Simulation summary

MoFe3Si2 (P4/mmm, No. 123) | HISS | mean atomic volume: 11 Å³/atom
Al3BN2Sb2 (P3m1, No. 156) | PBEsol (remark: without LO-TO splitting) | highest-frequency Γ mode without LO–TO splitting: 977 cm⁻¹